When ZnNiCo2Sc4 (R-3m) (+1.5% uniaxial deformation along [1-100]) is calculated with PBEsol+DMFT, the maximum long-time d-shell magnetic moment in the paramagnetic phase is 0.287 Bohr magnetons, the maximum instantaneous local moment of a d shell is 1.440 Bohr magnetons and the m*/m_band is 1.338.
We ran PBEsol+DMFT on Ni7Co (R-3m) and found that its maximum long-time d-shell magnetic moment in the paramagnetic phase is 1.565 Bohr magnetons and its maximum instantaneous local moment of a d shell is 1.839 Bohr magnetons.
We ran PBEsol+DMFT on Ni (Fm-3m) (+0.75% uniaxial strain along [111]) and found that its maximum long-time d-shell magnetic moment in the paramagnetic phase is 0.314 Bohr magnetons, its maximum instantaneous local moment of a d shell is 1.040 Bohr magnetons and its m*/m_band is 2.265.
We ran PBEsol+DMFT on Co6VTa (Pmm2) and found that its maximum long-time d-shell magnetic moment in the paramagnetic phase is 0.399 Bohr magnetons, its maximum instantaneous local moment of a d shell is 1.904 Bohr magnetons and its m*/m_band is 1.660.
When V2TaSi6 (C222) is calculated with PBEsol+DMFT, the maximum long-time d-shell magnetic moment in the paramagnetic phase is 0.213 Bohr magnetons, the maximum instantaneous local moment of a d shell is 1.840 Bohr magnetons and the m*/m_band is 1.164.
We ran PBEsol+DMFT on vanadium disulfide (P4_2/mnm) and found that its maximum long-time d-shell magnetic moment in the paramagnetic phase is 0.408 Bohr magnetons, its maximum instantaneous local moment of a d shell is 1.827 Bohr magnetons and its m*/m_band is 1.415.
When VMnFeGa (F-43m) (+2.4% uniaxial strain along [111]) is calculated with PBEsol+DMFT, the maximum long-time d-shell magnetic moment in the paramagnetic phase is 0.740 Bohr magnetons, the maximum instantaneous local moment of a d shell is 2.064 Bohr magnetons and the m*/m_band is 1.654.
When Sn2AlFe3 (P6/mmm) is calculated with PBEsol+DMFT, the maximum long-time d-shell magnetic moment in the paramagnetic phase is 1.426 Bohr magnetons, the maximum instantaneous local moment of a d shell is 2.105 Bohr magnetons and the m*/m_band is 3.643.
When GaHgZnV (Amm2) is calculated with PBEsol+DMFT, the maximum long-time d-shell magnetic moment in the paramagnetic phase is 1.136 Bohr magnetons, the maximum instantaneous local moment of a d shell is 2.311 Bohr magnetons and the m*/m_band is 2.031.
When Zr2NiAu (Pmc21) is calculated with PBEsol+DMFT, the maximum long-time d-shell magnetic moment in the paramagnetic phase is 0.073 Bohr magnetons, the maximum instantaneous local moment of a d shell is 1.050 Bohr magnetons and the m*/m_band is 1.067.
When Ta3TiSSe7 (Pm) is calculated with PBEsol+DMFT, the maximum long-time d-shell magnetic moment in the paramagnetic phase is 0.220 Bohr magnetons, the maximum instantaneous local moment of a d shell is 1.516 Bohr magnetons and the m*/m_band is 1.047.
When cupric oxide (P3m1) is calculated with PBEsol+DMFT, the maximum long-time d-shell magnetic moment in the paramagnetic phase is 0.938 Bohr magnetons and the maximum instantaneous local moment of a d shell is 0.973 Bohr magnetons.
We ran PBEsol+DMFT on CuRuCa2O6 (R3) (fixed Ca2RuAgO6 cell) and found that its maximum long-time d-shell magnetic moment in the paramagnetic phase is 1.353 Bohr magnetons and its maximum instantaneous local moment of a d shell is 2.064 Bohr magnetons.
When Sc4Co2Sn5 (C2/m) is calculated with PBEsol+DMFT, the maximum long-time d-shell magnetic moment in the paramagnetic phase is 0.216 Bohr magnetons, the maximum instantaneous local moment of a d shell is 1.380 Bohr magnetons and the m*/m_band is 1.191.
We ran PBEsol+DMFT on Al5IrTi4 (P4/mmm) and found that its maximum long-time d-shell magnetic moment in the paramagnetic phase is 0.322 Bohr magnetons, its maximum instantaneous local moment of a d shell is 1.664 Bohr magnetons and its m*/m_band is 1.278.
When Fe3Ta2Zr (P4/mmm) (ε_biax = +1.2% in the (001) plane) is calculated with PBEsol+DMFT, the maximum long-time d-shell magnetic moment in the paramagnetic phase is 0.689 Bohr magnetons, the maximum instantaneous local moment of a d shell is 1.809 Bohr magnetons and the m*/m_band is 1.887.
When NbYSe4 (I4_1/a) is calculated with PBEsol+DMFT, the maximum long-time d-shell magnetic moment in the paramagnetic phase is 0.000 Bohr magnetons and the maximum instantaneous local moment of a d shell is 1.667 Bohr magnetons.
We ran PBEsol+DMFT on B20-type manganese monogermanide and found that its maximum long-time d-shell magnetic moment in the paramagnetic phase is 1.259 Bohr magnetons, its maximum instantaneous local moment of a d shell is 2.288 Bohr magnetons and its m*/m_band is 2.714.
We ran PBEsol+DMFT on AlNiPt2Co2 (C2/m) and found that its maximum long-time d-shell magnetic moment in the paramagnetic phase is 0.991 Bohr magnetons, its maximum instantaneous local moment of a d shell is 1.653 Bohr magnetons and its m*/m_band is 2.318.
We ran PBEsol+DMFT on Cr3MnSe8 (R-3m) and found that its maximum long-time d-shell magnetic moment in the paramagnetic phase is 3.061 Bohr magnetons and its maximum instantaneous local moment of a d shell is 3.312 Bohr magnetons.
We ran PBEsol+DMFT on Sn4V (I-42m) (uniaxial ε_[100] = +2%, ε⊥ = 0) and found that its maximum long-time d-shell magnetic moment in the paramagnetic phase is 0.996 Bohr magnetons, its maximum instantaneous local moment of a d shell is 2.168 Bohr magnetons and its m*/m_band is 1.737.
We ran PBEsol+DMFT on Fe5Ge (P-3m1) and found that its maximum long-time d-shell magnetic moment in the paramagnetic phase is 2.348 Bohr magnetons and its maximum instantaneous local moment of a d shell is 2.624 Bohr magnetons.
When A15 niobium is calculated with PBEsol+DMFT, the maximum long-time d-shell magnetic moment in the paramagnetic phase is 0.192 Bohr magnetons, the maximum instantaneous local moment of a d shell is 1.762 Bohr magnetons and the m*/m_band is 1.131.
We ran PBEsol+DMFT on Zn7V (Fm-3m) and found that its maximum long-time d-shell magnetic moment in the paramagnetic phase is 1.272 Bohr magnetons, its maximum instantaneous local moment of a d shell is 2.374 Bohr magnetons and its m*/m_band is 2.061.
When FeCo2Ni9 (P4/mmm) (at 2 GPa) is calculated with PBEsol+DMFT, the maximum long-time d-shell magnetic moment in the paramagnetic phase is 2.470 Bohr magnetons and the maximum instantaneous local moment of a d shell is 2.709 Bohr magnetons.
When LaRhSiP (P4/nmm) is calculated with PBEsol+DMFT, the maximum long-time d-shell magnetic moment in the paramagnetic phase is 0.014 Bohr magnetons, the maximum instantaneous local moment of a d shell is 1.171 Bohr magnetons and the m*/m_band is 1.031.
We ran PBEsol+DMFT on MoHfBa2O6 (Fm-3m) and found that its maximum long-time d-shell magnetic moment in the paramagnetic phase is 1.647 Bohr magnetons and its maximum instantaneous local moment of a d shell is 2.102 Bohr magnetons.
When RuMo4Ti (C2/m) is calculated with PBEsol+DMFT, the maximum long-time d-shell magnetic moment in the paramagnetic phase is 0.116 Bohr magnetons, the maximum instantaneous local moment of a d shell is 1.762 Bohr magnetons and the m*/m_band is 1.135.
When 2H-vanadium ditelluride is calculated with PBEsol+DMFT, the maximum long-time d-shell magnetic moment in the paramagnetic phase is 0.801 Bohr magnetons, the maximum instantaneous local moment of a d shell is 2.016 Bohr magnetons and the m*/m_band is 1.834.
When CoTi (Pm-3m) (-2.4% uniaxial deformation along [111]) is calculated with PBEsol+DMFT, the maximum long-time d-shell magnetic moment in the paramagnetic phase is 0.400 Bohr magnetons, the maximum instantaneous local moment of a d shell is 1.624 Bohr magnetons and the m*/m_band is 1.567.
When CoMgGe (P4/nmm) is calculated with PBEsol+DMFT, the maximum long-time d-shell magnetic moment in the paramagnetic phase is 0.158 Bohr magnetons, the maximum instantaneous local moment of a d shell is 1.369 Bohr magnetons and the m*/m_band is 1.280.
When SRO (Pnma) is calculated with PBEsol+DMFT, the maximum long-time d-shell magnetic moment in the paramagnetic phase is 1.207 Bohr magnetons, the maximum instantaneous local moment of a d shell is 1.855 Bohr magnetons and the m*/m_band is 2.560.